Computed values

| formula | symmetry | system | method | energy difference ΔE with respect to the C2/m arrangement having 48% dissimilar-atom pairs [meV/atom] |
|---|---|---|---|---|
| Ti<sub>5</sub>Nb<sub>2</sub>N<sub>7</sub> | No. 12 | ordered, space group C2/m, 33% unlike pairs | PET-OMat-S (machine-learned potential) | -1.520 |